Simulation summary

Ta0.6Zn0.4O1.9/InAs gate stack; r²SCAN with hybrid band edges (remark: a learned potential made the glass; this method failed its lab check); conduction-edge offset (Ta0.6Zn0.4O1.9 relative to InAs) 2.693 eV; valence-edge offset (hole barrier) 2.781 eV
ReO3 on AlN(0001); r²SCAN with HSE06 band edges (remark: this method failed its lab check); barrier height ΦBn 2.78 eV; barrier height ΦBp 2.82 eV
ML MoSSe (S side down) in contact with W(111); r²SCAN+rVV10 with HSE06 band edges (remark: the sheet didn't stay whole; this method failed a lab check: a barrier's change between two contacts, against spectra); barrier height ΦBn 0.671 eV; barrier height ΦBp 1.276 eV
PdCu on β-Ga2O3(001); r²SCAN with HSE06 band edges (remark: this method failed its lab check); barrier height ΦBn 1.43 eV; barrier height ΦBp 2.76 eV
P63/mmc Os(10-11) on Cm ScAl3N4(010) [wurtzite (11-20)]; r²SCAN+rVV10 with HSE06 band edges (remark: this method failed a lab check: a barrier's change between two metals on one substrate); barrier height ΦBn 2.63 eV; barrier height ΦBp 2.41 eV
CaPb3/AlN(10-10); r²SCAN with HSE06 band edges (remark: this method failed its lab check); barrier height ΦBn 2.92 eV; barrier height ΦBp 2.69 eV
RhTe2 on AlGaSb2(001); r²SCAN with HSE06 band edges (remark: this method failed its lab check); barrier height ΦBn 0.56 eV; barrier height ΦBp 0.29 eV
Mo3P/Si(111); r²SCAN with HSE06 band edges (remark: this method failed its lab check); barrier height ΦBn 0.50 eV; barrier height ΦBp 0.62 eV
MgF2(101) with a Pt3Sn(111) overlayer; r²SCAN+rVV10 with HSE06 band edges; barrier height ΦBn 3.72 eV
Ta5B6/diamond(111); r²SCAN with HSE06 band edges (remark: this method failed its lab check); barrier height ΦBn 4.10 eV; barrier height ΦBp 1.19 eV
NiSi(111) (Pnma)/CdSe(100) (F-43m) interface; r²SCAN+rVV10 with HSE06 band edges (remark: this method failed a lab check: a barrier's change between two metals on one substrate); barrier height ΦBn 0.07 eV; barrier height ΦBp 1.32 eV
Zr2Ni on ZnS(110); r²SCAN with HSE06 band edges (remark: this method failed its lab check); barrier height ΦBn 0.97 eV; barrier height ΦBp 2.38 eV
NbO/diamond(100); r²SCAN with HSE06 band edges (remark: this method failed its lab check); barrier height ΦBn 4.17 eV; barrier height ΦBp 1.13 eV
ScH2/AlGaN2(10-10); r²SCAN with HSE06 band edges (remark: this method failed its lab check); barrier height ΦBn 1.92 eV; barrier height ΦBp 2.26 eV
ML α-In2Se3 (tetrahedral In down) in contact with RuAl(110); r²SCAN+rVV10 with HSE06 band edges (remark: the sheet didn't stay whole; this method failed a lab check: a barrier's change between two contacts, against spectra); barrier height ΦBn 0.132 eV; barrier height ΦBp 1.405 eV
ScPt on β-Ga2O3(001); r²SCAN with HSE06 band edges (remark: this method failed its lab check); barrier height ΦBn -0.02 eV; barrier height ΦBp 4.21 eV
LaMg3(110) (Fm-3m)/In2O3(110) (Ia-3) interface; r²SCAN+rVV10 with HSE06 band edges (remark: this method failed a lab check: a barrier's change between two metals on one substrate); barrier height ΦBn -0.63 eV; barrier height ΦBp 3.24 eV
P-6m2 NbN(10-10) on Fm-3m LiCl(100); r²SCAN+rVV10 with HSE06 band edges (remark: this method failed a lab check: a barrier's change between two metals on one substrate); barrier height ΦBn 5.56 eV; barrier height ΦBp 2.33 eV
ML GeS in contact with Rh(100); r²SCAN+rVV10 with HSE06 band edges (remark: the sheet didn't stay whole; this method failed a lab check: a barrier's change between two contacts, against spectra); barrier height ΦBn 0.657 eV; barrier height ΦBp 1.743 eV
HfC/GaSb(100); r²SCAN with HSE06 band edges (remark: this method failed a lab check: a barrier's change between two contacts on one III–V crystal; this method failed a lab check: a barrier's change between two nitrides or other such compounds on Si or Ge); barrier height ΦBn 0.25 eV; barrier height ΦBp 0.29 eV
tetragonal zirconia-type ZrO2(001) with a Ca(111) overlayer; r²SCAN+rVV10 with HSE06 band edges; barrier height ΦBn 0.64 eV
Hf2Pd on c-BN(001); r²SCAN with HSE06 band edges (remark: this method failed its lab check); barrier height ΦBn 2.89 eV; barrier height ΦBp 2.89 eV
LaRh2/AlSb(110); r²SCAN with HSE06 band edges (remark: this method failed its lab check); barrier height ΦBn 0.89 eV; barrier height ΦBp 0.68 eV
amorphous Si0.7P0.3O2.15 on 4H-SiC; r²SCAN with hybrid band edges (remark: a learned potential made the glass; this method failed a lab check: barrier for electrons); conduction-edge offset (Si0.7P0.3O2.15 relative to 4H-SiC) 3.394 eV
ScN0.27O1.09/3C-SiC gate stack; r²SCAN with hybrid band edges (remark: a learned potential made the glass; this method failed its lab check); conduction-edge offset (ScN0.27O1.09 relative to 3C-SiC) 1.811 eV; valence-edge offset (hole barrier) 0.227 eV
zinc blende-type SiC(110) with a Ru(0001) overlayer; r²SCAN+rVV10 with HSE06 band edges; barrier height ΦBn 0.81 eV
NbCr2 on F-terminated diamond(111); r²SCAN with HSE06 band edges (remark: this method failed its lab check); barrier height ΦBn 0.44 eV; barrier height ΦBp 4.85 eV
P63/mmc Be(10-10) on P21/c ZrO2(11-1); r²SCAN+rVV10 with HSE06 band edges (remark: this method failed a lab check: a barrier's change between two metals on one substrate); barrier height ΦBn 1.12 eV; barrier height ΦBp 4.08 eV
BeCu/4H-SiC(000-1); r²SCAN with HSE06 band edges (remark: this method failed its lab check); barrier height ΦBn 1.95 eV; barrier height ΦBp 1.18 eV
ScS(100) (Fm-3m)/MgO(100) (Fm-3m) interface; r²SCAN+rVV10 with HSE06 band edges (remark: this method failed a lab check: a barrier's change between two metals on one substrate); barrier height ΦBn 2.19 eV; barrier height ΦBp 4.51 eV
Pt2Ge on β-Ga2O3(100); r²SCAN with HSE06 band edges (remark: this method failed its lab check); barrier height ΦBn 0.83 eV; barrier height ΦBp 3.36 eV
IrO2(110) (P4_2/mnm)/Sr3Ti2O7(001) (I4/mmm) interface; r²SCAN+rVV10 with HSE06 band edges (remark: this method failed a lab check: a barrier's change between two metals on one substrate); barrier height ΦBn 1.23 eV; barrier height ΦBp 2.23 eV